Calculated properties

- protonolysis channel of the gas-phase MoF5 + HN(CH3)2 reaction leading to Mo(N(CH3)2)F4 + HF: transition-state theory with Eckart tunneling on ωB97M-V//ωB97X-D3(BJ) (remark: this method missed its lab check on rates; overstated, as the saddle lies below the reactants) log10 of the ratio of reaction rate to collision rate at 100 °C in the high-pressure limit -4.2, log10 of the ratio of reaction rate to collision rate at 200 °C in the high-pressure limit -4.5, log10 of the ratio of reaction rate to collision rate at 300 °C in the high-pressure limit -4.7, log10 of the ratio of reaction rate to collision rate at 400 °C in the high-pressure limit -4.7